Simulation summary

## ordered W0.4Mo0.6 (C2/m, no. 12), uniaxially strained by +1.5% along [100]
r²SCAN results
cell volume per atom: 15.9 Å3/atom

## RuIr2VO8 (Cmm2)
GGA-PBE results
cell volume per atom: 10.6 Å3/atom

## Mg3EuGe3 (Cmcm, no. 63)
PBE+U results
cell volume per atom: 23.2 Å3/atom

## Sr2BiTaO6 (Pmm2)
PET-OMAD-S+D3(BJ) (machine-learned potential) results
cell volume per atom: 16.0 Å3/atom